[r2SCAN+rVV10] O-covered Ge(100) at 12.5 O atoms/nm², starting from the clean p(2×2) buckled-dimer surface, lateral cell area of 1.28 nm² (remark: a rebuilt layer, which a real surface needn't reach; this method missed its lab check on level shifts): slab VBM vs. vacuum = -5.15 eV, slab E_C relative to the vacuum level = -3.77 eV
[HSE06//r2SCAN+rVV10] fluorinated α-Al2O3 (0001) surface with 15.3 bridging F/nm², after uptake of 2.9 HF/nm², lateral cell area of 1.37 nm² (remark: a rebuilt layer, which a real surface needn't reach): slab VBM vs. vacuum = -9.24 eV, slab E_C relative to the vacuum level = -1.41 eV